First-principles data

## non-crystalline In–Ga–Zn oxide with [In]:[Ga]:[Zn] = 5:1:3, Zn atom (bonded to 5 O; 3.91 Å from the defect) at two interstitial H from a split H2 (charge 0; as one H on metal and a hydroxyl; the metals nearest to either H are Zn at 1.7 Å, Zn at 2.0 Å, In at 2.5 Å, In at 2.6 Å and In at 2.6 Å)
DFT (r2SCAN) results
remark: not checked against measurements; a learned potential made the glass; with the core hole its sign may differ
initial-state ΔBE(Zn 1s) vs. the Zn mean in the defect-free film: 0.00 eV
defect-induced initial-state shift in the Zn 1s binding energy of the same atom: -0.01 eV

## amorphous InGaZnO4 of low density (5.24 g/cm³), Zn atom (bonded to 4 O and 1 H; to 4 O without the defect; 1.77 Å from the defect) at an O vacancy with one H 2.6 Å away (charge -1; as H on metal; the missing O was bonded to 2 In and 2 Zn; the metals nearest to the vacant site are In at 1.6 Å, In at 2.0 Å, Zn at 2.2 Å, Zn at 2.3 Å and Ga at 3.4 Å)
DFT (r2SCAN) results
remark: not checked against measurements; a learned potential made the glass; metals trap two of the electrons, and in HSE06 such forms are almost never as stable as charge +1; without the cell's charged background, about 0.2 eV higher per unit of positive charge; with the core hole its sign may differ
initial-state ΔBE(Zn 1s) vs. the Zn mean in the defect-free film: 0.59 eV
defect-induced initial-state shift in the Zn 1s binding energy of the same atom: 0.45 eV

## amorphous Ga-Zn oxide (Ga:Zn = 1:5), Zn atom (bonded to 4 O; 3.89 Å from the defect) at an O vacancy holding two H (charge 0; as two H on metals; the missing O was bonded to 1 Ga and 3 Zn; nearest metals Ga at 1.6 Å, Zn at 2.1 Å, Zn at 2.2 Å, Zn at 3.0 Å and Zn at 3.5 Å)
DFT (r2SCAN) results
remark: not checked against measurements; a learned potential made the glass; includes a lasting rearrangement of the glass; with the core hole its sign may differ
initial-state ΔBE(Zn 1s) vs. the Zn mean in the defect-free film: -0.24 eV
defect-induced initial-state shift in the Zn 1s binding energy of the same atom: 0.07 eV

## a-GaZnO (Ga:Zn = 1:1), Zn atom (bonded to 4 O; 3.57 Å from the defect) at an O vacancy with one H 2.2 Å away (charge -1; as H on metal; the missing O was bonded to 2 Ga and 2 Zn; the metals nearest to the vacant site are Ga at 1.4 Å, Ga at 1.6 Å, Zn at 2.1 Å, Zn at 2.6 Å and Zn at 2.7 Å)
DFT (r2SCAN) results
remark: not checked against measurements; a learned potential made the glass; metals trap two of the electrons; without the cell's charged background, about 0.2 eV higher per unit of positive charge; with the core hole its sign may differ
initial-state ΔBE(Zn 1s) vs. the Zn mean in the defect-free film: -0.63 eV
defect-induced initial-state shift in the Zn 1s binding energy of the same atom: 0.51 eV